## perovskite (CaTiO3)_8 containing 1 Ca-site Na and 1 O-site F, lowest-energy configuration found, zero stress, space group Pm
r²SCAN+rVV10 results
remark: not checked against measurements
greatest distance of any O atom from its ideal site: 0.56 Å
greatest distance of any F atom from its ideal site: 0.50 Å

## α-quartz SiO2, C–Li complex (C_O–Li_i), charge 0, spin 1/2, about C1 symmetry, nucleus: O with 2 Si at 1.61 to 1.62 Å, 2.8 Å from the atom with the most spin
HSE06 results
p contribution to the site's PAW-sphere spin magnetisation: 0.022 electrons

## c-Si, Ge–Te complex (Ge_Si–Te_Si), charge +1, spin 1/2, about C3v symmetry, nucleus: Ge with 3 Si at 2.37 to 2.38 Å and 1 Te at 2.73 Å, part of the defect and with the most spin
r²SCAN on HSE06 geometries results
remark: probably depends on the cell's size; sensitive to the k-mesh; rough, as it's sensitive to the k-mesh; the isotropic part lacks core polarization
isotropic ⁷³Ge hyperfine constant: -1.87 MHz
⁷³Ge anisotropic hf coupling A_aniso (A∥ = A_iso + 2A_aniso): -4.62 MHz

## rutile TiO2, Al–H complex (Al_Ti–H_i), charge -1, spin 1/2, about C1 symmetry, nucleus: H with 1 O at 0.98 Å, part of the defect, 5.56 Å from the atom with the most spin
HSE06 results
weakest principal component of the ¹H hyperfine interaction: -0.32 MHz
median-magnitude eigenvalue of A(¹H): -0.44 MHz
largest-magnitude eigenvalue of A(¹H): 0.76 MHz

## thermal ALD of MoSi2 on Si-terminated hexagonal MoSi2(10-11) from MoI4, then SiH4, doses: 10 Pa for 2 s then 100 Pa for 10 s, with 5 s purges
a mean-field microkinetic model on r²SCAN+rVV10//rev-vdW-DF2 (worse than guessing on published processes) results
remark: this model missed its lab check; growth from the precursor alone may be false; saturation is unsure, as dense layers rebuild the surface; self-limited growth, off the film's composition
net areal density of Mo atoms added per cycle at 200 °C: 1.7 atoms/nm²
net areal density of Si atoms added per cycle at 200 °C: 1.0 atoms/nm²

## Si–Si bond oxidation in SiH(SiH3)2-SiH3 (Si cluster model) by aqueous HO2⁻, explicit solvation by 6 extra waters, 1 molar etchant, oxidation in more than one elementary step
ωB97M-V/C-PCM//B3LYP-D4 results
remark: this method missed its lab check; the change with temperature is unreliable
log10 of the pseudo-first-order Eyring rate constant per bond in s⁻¹ at 80 °C and 1 mol/L etchant: 3.2

## a-SiO2 between two TaN(001) contacts (4.0 extra O/nm²), Ta atom (bonded to 6 N at 1.78 to 2.54 Å; bonded to the added N; in the electrode's outer plane) at interstitial N (2.0 Å into the amorphous SiO2 from the electrode's outer plane) in a stack
PBEsol ΔSCF on r²SCAN geometries results
remark: atoms' shifts narrowly missed their lab check; one small model of the interface; atoms move off their sites
E_B(Ta 4f, with defect) − E_B(Ta 4f, same atom without defect): 0.25 eV
initial-state term of ΔE_B(Ta 4f) relative to the same atom in the defect-free model: -0.13 eV
final-state component of the Ta 4f CLS vs. the same atom in the defect-free cell: 0.38 eV

## bixbyite Y2O3, Ni-on-Y substitution, q = -1, S = 1, 6-coordinate Y site, mean Y–O distance 2.28 Å, near-S6 symmetry
r²SCAN on HSE06 geometries results
total spin population on the Ni atoms: 1.71 electrons
total spin population on the O atoms: 0.28 electrons
total spin population on the Y atoms: 0.01 electrons

## HCO adsorbed on Ir(211) precovered with 1.6 hfac per nm², 1.82 nm² cell, hfac: hexafluoroacetylacetonate
r²SCAN+rVV10//rev-vdW-DF2 results
remark: the same calculation in rev-vdW-DF2 missed its lab check on clean surfaces
E_f [CH4(g)/H2O(g)/H2(g) reference]: 0.70 eV

## LaAlO3 with an amorphous structure, reaction Al-O + H2S → Al-SH + H-O of one molecule with one Al-O bond, one scissile bond (1.73 Å, chosen for a low TS), attacked Al center bound to 4 O, leaving-group O to 2 Al and 1 La at 114° and 138° to the scissile bond
PBE0-D3(BJ) on r²SCAN+rVV10 geometries results
remark: not checked against measurements; a learned potential made the glass; other bonds change too; the search is unsure in glasses with a metal; includes a lasting rearrangement of the glass
energy of the pre-reaction complex relative to the gas-phase molecule and the bare glass: 0.79 eV

## monoclinic HfO2 in P21/c, In–Ti complex (In_Hf–Ti_Hf), charge 0, spin 1/2, about C1 symmetry, nucleus: In with 7 O at 2.10 to 2.40 Å, part of the defect, 2.34 Å from the atom with the most spin
HSE06 results
remark: a lower, rearranged state exists; the isotropic part lacks core polarization
A(¹¹⁵In) principal value (smallest in magnitude): -34.9 MHz
indium-115 hyperfine tensor eigenvalue with the second-largest absolute value: -35.9 MHz
¹¹⁵In HFC tensor principal value of greatest magnitude: -38.3 MHz

## NiSi2 in Fm-3m, Sn-on-Si substitution, chemical potentials bounded by the elemental phases or spontaneous vacancy formation, competing compounds not considered
PBEsol on r²SCAN geometries results
remark: not checked against measurements
heat of solution of bulk tin at the Ni-rich limit: 0.67 eV
heat of solution of bulk tin at the Si-rich limit: 1.34 eV

## bond-breaking step (CH3)2NNH2* → CH3N(CH2)NH2* + H* on fluorine-precovered rhodium (111), 9.9 F nm⁻², simulation cell of 1.01 nm² in the surface plane
harmonic transition-state theory on rev-vdW-DF2 results
remark: this method missed its lab check on clean surfaces' barriers; any barrier to entering the layer is left out; may be too fast, as any rise to the separated fragments isn't counted
decadic logarithm of the reactive sticking coefficient at 300 °C in the absence of blocking by the layer: 0.0

## gas-phase ion-pair formation e⁻ + Sc(NH2)(OEt)2 → Sc(OEt)2⁺ + NH2⁻ + e⁻
B2GP-PLYP-D3(BJ)//ωB97X-D3(BJ) results
remark: not checked against measurements
thermochemical threshold at 0 K: 9.19 eV

## prereaction complex for the ligand exchange RhF6(g) + Zn(C2H5)2(g) → Rh(C2H5)F5(g) + Zn(C2H5)F(g), spin quartet
PBE0-D3(BJ)//ωB97X-D3(BJ) results
remark: not checked against measurements
298 K enthalpy referenced to the isolated reactants: -357.3 kJ mol⁻¹

## ZnTe in F-43m, Al on Zn's site next to interstitial H, charge 0, C3v symmetry, local vibrational mode: the highest of 3, mainly a stretch of Al-H
r²SCAN results
H→D isotope shift of the defect's harmonic vibrational frequency: -505.2 cm-1
H/D wavenumber ratio in the harmonic approximation on deuteration of the defect: 1.393

## the reaction MoO2I2* → MoO2I* + I* on Mo(110) precovered with 14.3 Zn per nm², 1.12 nm² cell
optB88-vdW//rev-vdW-DF2 results
remark: the same calculation in rev-vdW-DF2 missed its lab check on clean surfaces' barriers
E_TS relative to the gas-phase reactant: -1.70 eV
E_TS(covered) − E_TS(clean), both relative to the gas phase: 4.15 eV

## amorphous In-Ga-Zn oxide (In:Ga:Zn = 10:1:1), O atom (bonded to 3 In; 3.61 Å from the defect) at an O vacancy (charge +2; the missing O was bonded to 2 In and 1 Ga; nearest metals Ga at 1.3 Å, In at 2.4 Å, In at 2.5 Å, Zn at 2.9 Å and In at 3.3 Å)
LAK on r²SCAN geometries results
remark: such values missed their lab check; a learned potential made the glass; includes a lasting rearrangement of the glass
C_Q(¹⁷O): 3.14 MHz

## a Ge dangling bond (backed by three Ge) near the interface of GeO2 on Ge(001), 0.9 Å into the Ge from interface 1, total charge 0, reaction: Ge-Cl + H2O → Ge-OH + HCl
r²SCAN+rVV10 + transition-state theory with a kT/h prefactor results
remark: one path at one site in one model; the products have a lower arrangement; not checked against measurements
base-10 logarithm of the reverse rate constant (s⁻¹) including zero-point energy at 125 °C: 10.7
base-10 logarithm of the reverse rate constant (s⁻¹) including zero-point energy at 400 °C: 11.9

## As_Si substitutional defect at the coincidence-site interface of tetragonal-phase WSi2(110) and Ta-terminated WC-structured TaN(0001), substitution at the most open Si site, coverage one solute per 0.71 nm², 4 and 9 surface cells matched, relative rotation 0.2°, TaN strained 3.1% and 2.3%
r²SCAN results
remark: not checked against measurements; an idealized interface, with no sites tried inside the TaN
E_seg relative to a substitutional site in bulk WSi2 (negative if bound): -0.14 eV

## amorphous ternary oxide containing gallium and zinc in a mole ratio of 1 to 2, O atom (neighbours Zn at 1.85 Å (which has 3 O), Zn at 1.94 Å (4 O), Zn at 1.99 Å (5 O), Zn at 2.48 Å (5 O)), defect-free, melt-quenched sample 4
r²SCAN ΔSCF results
remark: not checked against measurements; a learned potential made the glass
ΔBE(O 1s) relative to the O mean in the defect-free film: -0.22 eV

## amorphous ternary oxide containing gallium and zinc in a mole ratio of 1 to 1, Zn atom (bonded to 4 O; 2.81 Å from the defect) at interstitial H (charge +1; as a hydroxyl; nearest metals Ga at 2.4 Å, Ga at 2.5 Å, Zn at 2.8 Å, Zn at 2.8 Å and Ga at 3.0 Å)
r²SCAN results
remark: such values missed their lab check; a learned potential made the glass
⁶⁷Zn quadrupolar coupling constant C_Q: 17.9 MHz
EFG tensor asymmetry: 0.76

## Zn-on-B substitutional defect paired with a neighbouring H adatom in unsupported monolayer h-BN
dielectric-dependent range-separated hybrid r²SCAN results
remark: the conduction band edge is a weakly bound state; such values missed their lab check
(+1/0) defect level below the bottom of the conduction band: 7.15 eV
(0/-1) defect level below the bottom of the conduction band: 2.31 eV
(-1/-2) defect level below the bottom of the conduction band: 0.27 eV

## reactant complex of the gas-phase insertion Pt(CH3)2(cod) + SiHCl → Pt(SiHClCH3)(CH3)(cod), singlet; cod: 1,5-cyclooctadiene
ωB97M-V//ωB97X-D3(BJ) results
remark: not checked against measurements
298 K enthalpy referenced to the isolated reactants: -81.3 kJ mol⁻¹